| Crystal | Symmetry | Method | Result |
|---|---|---|---|
| HfZrTiRh | Imm2, orthorhombic | r²SCAN | electric field gradient V_zz at Hf -6.57 ×10²¹ V/m²; (V_xx − V_yy)/V_zz at the Hf site 0.49; magnitude of the Hf quadrupole coupling constant 536 MHz; highest zero-field quadrupole resonance frequency of the Hf nuclei 112 MHz; electric field gradient V_zz at Zr 7.58 ×10²¹ V/m²; (V_xx − V_yy)/V_zz at the Zr site 0.15 |
| TiNiPt6 | P4/mmm | r²SCAN | electric field gradient V_zz at Ti -1.14 ×10²¹ V/m²; (V_xx − V_yy)/V_zz at the Ti site 0.00; magnitude of the Ti quadrupole coupling constant 6.79 MHz; highest zero-field quadrupole resonance frequency of the Ti nuclei 1.46 MHz; electric field gradient V_zz at Ni -10.2 ×10²¹ V/m²; (V_xx − V_yy)/V_zz at the Ni site 0.00 |
| CaRh4Ga2Si | R-3m, rhombohedral | r²SCAN | electric field gradient V_zz at Ca -3.24 ×10²¹ V/m²; (V_xx − V_yy)/V_zz at the Ca site 0.00; magnitude of the Ca quadrupole coupling constant 3.19 MHz; highest zero-field quadrupole resonance frequency of the Ca nuclei 0.684 MHz; electric field gradient V_zz at Ga 7.26 ×10²¹ V/m²; (V_xx − V_yy)/V_zz at the Ga site 0.00 |
| CaNi2Al9 | P6/mmm, hexagonal | r²SCAN | electric field gradient V_zz at Ca -0.65 ×10²¹ V/m²; (V_xx − V_yy)/V_zz at the Ca site 0.00; magnitude of the Ca quadrupole coupling constant 0.643 MHz; highest zero-field quadrupole resonance frequency of the Ca nuclei 0.138 MHz; electric field gradient V_zz at Ni -2.14 ×10²¹ V/m²; (V_xx − V_yy)/V_zz at the Ni site 0.00 |